Calculated properties

When PdK2Br4 in P4/mmm, tetragonal (+3% uniaxial strain along [001]) is calculated with SCAN (remark: doubtful), the hole effective mass (harmonic mean over directions) is 3.560 mₑ.

We ran PBE on Rh2MgO4 in Fd-3m, cubic (on the lattice of MgAl2O4) (remark: doubtful) and found that its hole effective mass (harmonic mean over directions) is 3.613 mₑ.

When rock-salt CaS in Fm-3m (-2% uniaxial strain along [001]) is calculated with r²SCAN+rVV10, the hole effective mass (harmonic mean over directions) is 0.509 mₑ, the E(ε) − E(0) is 4.114 meV per atom and the uniaxial normal stress (compression negative) is -3.120 GPa.

We ran PBE on ZnTe in F-43m and found that its hole effective mass (harmonic mean over directions) is 0.194 mₑ. In the lab, it shows a hole mass of 0.68 m_e.